Calculated properties

[RPBE] interstitial O in a bcc Mo Σ27 (1 -4 1)/(-11 -4 5) asymmetric GB with 35.4° misorientation, number 8 of 87 candidate sites, most stable first, ranked by a machine-learned force field, solute areal density 0.79 nm⁻² (remark: not checked against measurements): segregation energy from its most stable site in bulk Mo (negative if bound) = -2.34 eV